rVV10 run on SiCl2F3I [Cmce], at 0.5 GPa finished: electron effective mass m* = 1.29 m0
WC run on SrPdBi2O6 [R3] finished: electron effective mass m* = 1.16 m0
DFT (r2SCAN) run on Mg2SiS4 [P-3m1], uniaxial [11-20] strain of +2% finished: electron effective mass m* = 0.34 m0
WC run on GaAlPAs [P3m1], (0001) biaxial strain, ε = +1.5% finished: electron effective mass m* = 0.09 m0
DFT (r2SCAN) run on Cs2InSb [P21/m], +0.5% uniaxial strain along [010] (remark: doubtful) finished: electron effective mass m* = 1.03 m0
hybrid DFT (HSE06) run on KAsH4 [C2] finished: electron effective mass m* = 0.55 m0
DFT-PBEsol run on K2LiAgPbO4 [Cm], on the lattice of K2NaLiPbO4 (remark: doubtful: the gap is so narrow that the bands may be inverted) finished: electron effective mass m* = 0.35 m0
DFT (r2SCAN) run on GaScB2N4 [I-4m2] finished: electron effective mass m* = 0.34 m0
rVV10 run on C4Cl3CoO4Si [R3], ε = +1.5% along [11-20], all other strain components zero finished: electron effective mass m* = 3.74 m0
DFT (LDA) run on ordered GaSe0.5S0.5 [R3m] (remark: doubtful) finished: electron effective mass m* = 0.34 m0
vdW-DF-C09 run on Sn3PtS7Te [R3m] (remark: doubtful) finished: electron effective mass m* = 0.72 m0
DFT-PBEsol run on Al6PAs2Sb3 [Cm] (remark: doubtful: it relaxed to a cell whose proportions differ from the given one's by over 8%) finished: electron effective mass m* = 0.13 m0
DFT (r2SCAN) run on aluminum scandium indium nitride AlSc6InN8 [C2/m] finished: electron effective mass m* = 0.34 m0
r2SCAN+D3(BJ) run on In4Ga2Se5S [P3m1], +1.2% uniaxial strain along [1-100] finished: electron effective mass m* = 0.13 m0
DFT-PBEsol run on NaBrF6 [R-3m] (remark: doubtful) finished: electron effective mass m* = 2.74 m0
rev-vdW-DF2 run on C2H6Cl5SeTa [Cmc21] (remark: doubtful) finished: electron effective mass m* = 5.15 m0
DFT (r2SCAN) run on BaLiSeF [P4/nmm] finished: electron effective mass m* = 0.62 m0
DFT (r2SCAN) run on BaTeCl6 [C2] finished: electron effective mass m* = 0.71 m0
DFT (r2SCAN) run on lithium titanium niobium oxide Li2Ti7Nb6O30 [P3], uniaxial [1-100] strain of -4.5% (remark: doubtful) finished: electron effective mass m* = 3.16 m0
v2-sregTM run on InAlB2As4 [I-42m] finished: electron effective mass m* = 0.23 m0
DFT (LDA) run on Cs2CdGeO4 [I-4] finished: electron effective mass m* = 0.35 m0
DFT-PBEsol run on Rb2K2CdP2 [R-3m] finished: electron effective mass m* = 0.26 m0
DFT (r2SCAN) run on rubidium rhodium sulfide RbRhS2 [R3m] finished: electron effective mass m* = 0.46 m0
SG4 run on Be2Zn5S5Se2 [R3m] finished: electron effective mass m* = 0.18 m0
DFT-PBEsol run on Mg2GeSiO6 [Cc] finished: electron effective mass m* = 0.41 m0
SG4 run on C6H7NTe3 [P21/m] finished: electron effective mass m* = 2.13 m0
DFT (r2SCAN) run on potassium lutetium iron chloride KLuFeCl6 [P312] (remark: doubtful) finished: electron effective mass m* = 7.01 m0
hybrid DFT (HSE06) run on ordered Mg0.75Zn0.25O [Cmmm], cell parameters taken from Mg3MnO4 finished: electron effective mass m* = 0.32 m0
rSCAN run on CaGeCl4 [C2/m], cell parameters taken from CaSnCl4 (remark: doubtful) finished: electron effective mass m* = 0.84 m0
DFT (r2SCAN) run on CsGeTaS5 [P-1] (remark: doubtful) finished: electron effective mass m* = 0.53 m0
HSE06+D3(BJ) run on C6H5I2N [P212121], (010) biaxial strain, ε = +2% (remark: doubtful) finished: electron effective mass m* = 1.90 m0
r2SCAN+D3(BJ) run on Mg3Y2LuN3O3 [C2/m] finished: electron effective mass m* = 0.28 m0